Crystal; Space group; Case; Theory; Remark; Result
Ni_3 on α-cristobalite SiO₂(101) with 4.9 F/nm²; -; -; r²SCAN+rVV10; "this method missed its lab check; reactions weren't searched for, so a lower one may exist"; energy of the configuration with broken surface bonds relative to the lowest-energy intact one -0.47 eV
germanium (100) surface, initially bare with p(2×2) buckled dimers, with 3.1 × 10¹⁴ N atoms/cm² adsorbed; -; reaction NH3(g) → N(surface) + 3/2 H2(g), 1.28 nm² cell; r²SCAN+rVV10; "this method missed its lab check on metals; a rebuilt layer, which a real surface needn't reach"; mean differential reaction energy over the range from zero to this coverage 1.10 eV
low-density non-crystalline InGaZnO₄ (mass density 5.24 g/cm³); -; "Zn atom (bonded to 4 O; 3.62 Å from the defect) at an O vacancy holding one H (charge -1; as H on metal; the missing O was bonded to 2 Ga and 1 Zn; nearest metals Ga at 1.8 Å, Zn at 2.0 Å, Ga at 2.8 Å, Zn at 3.1 Å and Zn at 3.6 Å)"; LAK on r²SCAN geometries; "such values missed their lab check; a learned potential made the glass; it may ionize in a larger cell; metals trap two of the electrons, and in HSE06 such forms are almost never as stable as charge +1"; QCC C_Q for Zn-67 30.8 MHz
reaction Ni(iPr-dad)2* → Ni(CH3CH(CH3)NCHCHNC(CH3)CH3)(iPr-dad)* + H* on Ni/Si-terminated NiSi(111) precovered with 13.0 Si per nm²; -; 1.54 nm² cell, iPr-dad: 1,4-diisopropyl-1,4-diazabutadiene; rev-vdW-DF2; the search may have missed a lower arrangement of the layer; "C-H separation at the saddle point for the dissociating bond 1.55 Å; rigid-slab imaginary frequency at the first-order saddle point, given as a positive number 616 cm-1; net adsorbate charge at the transition state from Bader analysis -0.58 e; zero-point energy correction to the forward activation energy -0.17 eV"
an isolated pair of neutral Mn and Ta atoms; -; lowest electronic state found, relative to the separate atoms; scalar-relativistic CCSD(T); not checked against measurements; "interatomic potential energy U(r) at r = 0.4 Å 4516.1 eV; interatomic potential energy U(r) at r = 0.45 Å 3132.8 eV; interatomic potential energy U(r) at r = 0.5 Å 2233.6 eV; interatomic potential energy U(r) at r = 0.6 Å 1201.9 eV; interatomic potential energy U(r) at r = 0.7 Å 660.6 eV; interatomic potential energy U(r) at r = 0.8 Å 364.6 eV"
CHF₃ on clean monoclinic HfO₂(-111); -; coverage 0.76 per nm², intact; HSE06-D3//r²SCAN+rVV10; not checked against measurements; electronic adsorption energy ΔE_ads, exothermic negative -0.61 eV
amorphous InGaZnO_x (In/Ga/Zn molar ratio 1/2/1); -; Zn atom (bonded to 4 O at 1.90 to 2.18 Å), defect-free, quenched sample 1; LAK on r²SCAN geometries; "such values missed their lab check; a learned potential made the glass; the sign means little, as η is near 1"; QCC C_Q for Zn-67 29.5 MHz
otherwise H-covered Si(001)-2×1; -; reaction SiH3CH3(g) → SiH3* + CH3* (dissociative adsorption) at the two atoms of one dimer (bare Si and bare Si), 2.36 nm² cell; r²SCAN+rVV10; -; "transition-state interatomic distance of the Si–Si bond made in the reaction 2.70 Å; d(C–Si) at the TS (bond formed) 2.42 Å; d(Si–C) at the TS (bond cleaved) 1.99 Å; lower bound on the size of the imaginary frequency along the reaction coordinate at the TS 295 cm-1"
single Ag adatom on free-standing pristine monolayer 1H-MoS₂ under 6% biaxial tensile strain; -; where it lands; r²SCAN+rVV10; this method missed its lab check; normal distance to the central plane of the 2D layer 3.09 Å
amorphous InGaZnO_x (In/Ga/Zn molar ratio 5/1/3); -; "O atom (bonded to 2 In and 2 Zn; 2.83 Å from the defect) at an O vacancy (charge 0; the missing O was bonded to 3 In and 1 Ga; nearest metals In at 2.0 Å, In at 2.1 Å, In at 2.3 Å, Ga at 2.6 Å and In at 3.5 Å)"; r²SCAN; "not checked against measurements; a learned potential made the glass; it may ionize in a larger cell; with the core hole its sign may differ"; "O 1s XPS binding energy shift (initial-state approximation) referenced to the mean of all O sites in the defect-free film 0.06 eV; ΔEB(O 1s, initial state) with respect to the same site in the defect-free cell 0.05 eV"
HfF₄(s); C2/c; etch reaction HfF4(s) + CO(g) → HfF4(CO)(g); r²SCAN+rVV10; -; overall reaction energy per removed atom 2.36 eV
Heusler SnTiNi₂; -; r2SCAN structure; HSE06 + Boltzmann transport with a constant mean free path; "not checked against measurements; the lattice has imaginary phonons at 295 K in one or more functionals"; "relative resistivity change in a transverse magnetic field (orbital effect, averaged over three axes, B times mean free path of 100 T nm) 0.62 %; relative resistivity change in a transverse magnetic field (orbital effect, averaged over three axes, B times mean free path of 1000 T nm) 40 %; longitudinal orbital magnetoresistance Δρ/ρ at Bℓ = 100 T nm, averaged over three axes 0.15 %; longitudinal orbital magnetoresistance Δρ/ρ at Bℓ = 1000 T nm, averaged over three axes 2.2 %"